1. a-SiO2 with an OH site density of 4.1 sites/nm², reaction O-[C4H12NSi]* + HfCp(NMe2)3 → O-Hf(C5H5)(NMe2)2* + [C4H12NSi]NMe2 (HfCp(NMe2)3 = (cyclopentadienyl)tris(dimethylamido)hafnium) at a full inhibitor layer of bis(dimethylamino)dimethylsilane (bound by SiMe2(NMe2)2 + H* → SiC4H12N* + C2H7N; 2.1 per nm²), less one molecule per cell,, 1.45 nm² surface unit cell: r²SCAN+rVV10 (remark: not checked against measurements; one patch of a glass that a learned potential made; the reference layer relaxed to a lower form; the slab has a lower form) transition-state energy (relative to the separated reactants) 1.24 eV, activation barrier (from the adsorbed state) 2.11 eV, reaction energy (from the separated reactants to the adsorbed products) -0.22 eV, reaction energy (from the separated reactants to the separated products) -0.46 eV
2. Ru (0001), bare, reaction Hf(MeCp)2Me(OMe) → Hf(MeCp)2(OMe)* + Me* (Hf(MeCp)2Me(OMe) = methoxo(methyl)bis(methylcyclopentadienyl)hafnium) at a full inhibitor layer of butylphosphonic acid (bound by BuPO3H2 → PC4H10O3* + ½ H2; 5.7 per nm²), less one molecule per cell,, 1.57 nm² surface unit cell: r²SCAN+rVV10 (remark: not checked against measurements; a surface atom is drawn up, over an unknown barrier; from a constrained structure, not a true saddle; the reference layer relaxed to a lower form) transition-state energy (relative to the separated reactants) 6.86 eV, activation barrier (from the adsorbed state) 7.61 eV, shift of the transition-state energy by the inhibitor (inhibited less uninhibited surface, each at its best site) 8.57 eV
3. bare W(110), reaction MoF6 → MoF5* + F* at a full inhibitor layer of 3-hexyne (bound by hexyne → C6H9* + ½ H2; 3.4 per nm²), less one molecule per cell,, 1.48 nm² cell: r²SCAN+rVV10 (remark: not checked against measurements; an unconfirmed saddle) transition-state energy (relative to the separated reactants) -3.32 eV, activation barrier (from the adsorbed state) 0.14 eV, shift of the transition-state energy by the inhibitor (inhibited less uninhibited surface, each at its best site) -0.08 eV
4. amorphous Si3N4 film surface with NH2 and NH site densities of 4.3 and 4.3 nm⁻², respectively, reaction N-H* + Hf(OiPr)4 → N-Hf(OiPr)3* + iPrOH (Hf(OiPr)4 = tetraisopropoxohafnium) at a full inhibitor layer of acetic acid (bound by AcOH + NH2* → C2H3O2* + NH3; 4.3 per nm²), 1.16 nm² surface unit cell: optB88-vdW//r²SCAN+rVV10 (remark: not checked against measurements; its edge-sharing tetrahedra may be unusually reactive; one patch of a glass that a learned potential made; the slab has a lower form) transition-state energy (relative to the separated reactants) 0.28 eV, shift of the transition-state energy by the inhibitor (inhibited less uninhibited surface, each at its best site) 1.55 eV, reaction energy (from the separated reactants to the adsorbed products) -0.10 eV, reaction energy (from the separated reactants to the separated products) 0.00 eV
5. a-HfO2 with an OH site density of 6.7 sites/nm², reaction O-H* + Hf(NMe2)4 → O-Hf(NMe2)3* + HNMe2 (Hf(NMe2)4 = tetrakis(dimethylamido)hafnium) at a full inhibitor layer of (diethylamino)trimethylsilane (bound by SiMe3(NEt2) + H* → SiC3H9* + C4H11N; 2.5 per nm²), 1.19 nm² surface unit cell: r²SCAN+rVV10 (remark: not checked against measurements; one patch of a glass that a learned potential made; the top may be a constrained point on the way into the layer) transition-state energy (relative to the separated reactants) 0.75 eV, activation barrier (from the adsorbed state) 1.63 eV, shift of the transition-state energy by the inhibitor (inhibited less uninhibited surface, each at its best site) 2.80 eV
6. a-Al2O3 with an OH site density of 7.2 sites/nm², reaction Mo(CO)6 → Mo(CO)5* + CO at a full inhibitor layer of butanoic acid (bound by nPrCOOH + OH* → C4H7O2* + H2O; 4.5 per nm²), 1.11 nm² surface unit cell: rev-vdW-DF2//r²SCAN+rVV10 (remark: not checked against measurements; a surface atom is drawn up, over an unknown barrier; from a constrained structure, not a true saddle; one patch of a glass that a learned potential made; the slab has a lower form) transition-state energy (relative to the separated reactants) 4.77 eV, activation barrier (from the adsorbed state) 5.18 eV